First-principles data

Calculations on the [AlF6]³⁻ trianion in the aqueous phase (oct., spin mult. 1) with ωB97M-V/SMD//B3LYP-D4 with no outer waters yield a Wiberg bond order from Al to F of 0.41.
Calculations on [AlF2(H2O)4]⁺ in aqueous solution (oct., spin mult. 1) with ωB97M-V/SMD//B3LYP-D4 with no outer waters yield a Wiberg bond order from Al to F of 0.48 and a Wiberg bond order from Al to water of 0.33.